PBEsol run on tetragonal PbAlS₂F (P4/mmm), applied [001]–[100] shear of +2.25% finished: energy relative to the unstrained structure = 1.450 meV atom⁻¹, shear stress = 1.199 GPa
PBEsol run on orthorhombic HfNb₃N₄ (Pmm2), (010) biaxial strain, ε = -1.5% finished: first-shell N bond distance (max.) = 2.214 Å, lattice strain Δd/d0 of the (010) planes = 0.850 %
PBE run on rhombohedral ordered Sc₀.₅Al₀.₅N (R-3m) finished: harmonic average of the effective mass of holes over crystal directions = 0.455 m_0
r²SCAN run on orthorhombic ordered GaP₀.₂₅As₀.₅Sb₀.₂₅ (Pmm2) finished: computed direct gap Eg,dir = 0.654 eV